Calculated properties

Q: What does r2SCAN meta-GGA give for tetragonal FeGaN2 in No. 122?
A: The net moment is 0.00 μB per atom.

Q: What does r2SCAN meta-GGA give for tetragonal NaTlS2 in No. 141?
A: The net moment is 0.00 μB per atom.

Q: What does r2SCAN meta-GGA give for rhombohedral Ag3MoO3F3 in No. 146?
A: The net moment is 0.00 μB per atom.

Task: estimate the HSE06+D3 result for hexagonal SbPoCl in No. 186.
Answer: net moment 0.00 μB per atom

Task: estimate the r2SCAN meta-GGA result for tetragonal SrNiCuAs2 in No. 119.
Answer: net moment 0.00 μB per atom

Q: What does vdW-DF3-opt2 give for RePS in Pmn21?
A: The net moment is 0.00 μB per atom.

Task: estimate the r2SCAN meta-GGA result for trigonal Ba2MgMoN4 in No. 152.
Answer: net moment 0.00 μB per atom

Task: estimate the r2SCAN+rVV10 result for tetragonal Ca4Ni5N5 in No. 83.
Answer: net moment 0.00 μB per atom

Q: What does r2SCAN meta-GGA give for SrTa4O11 in P6322?
A: The net moment is 0.00 μB per atom.

Q: What does r2SCAN meta-GGA give for rhombohedral LiPdH2 in No. 166?
A: The net moment is 0.00 μB per atom.

Q: What does r2SCAN meta-GGA give for Cs2Cd2SnSb in P4mm?
A: The net moment is 0.00 μB per atom.

Task: estimate the r2SCAN meta-GGA result for tetragonal BaAuPb3 in No. 129.
Answer: net moment 0.00 μB per atom